- amorphous hydrogenated silicon carbonitride (a-SiCN:H) containing 39 at.% hydrogen (Si36N22C28H54 model), reaction Si-N + HBr → Si-Br + H-N of one molecule with one Si-N bond, for one 1.76 Å Si–N bond chosen for a low-energy transition state, attacked Si bonded to 1 H, 1 N and 2 C, leaving N bonded to 3 Si at 112° and 128° to that bond: PBE0-D3(BJ) on r2SCAN+rVV10 geometries (remark: the glass is a bond-switching model; a higher saddle may lie on the way) theoretical gamma-point energy gap of the simulation cell at the TS geometry 5.18 eV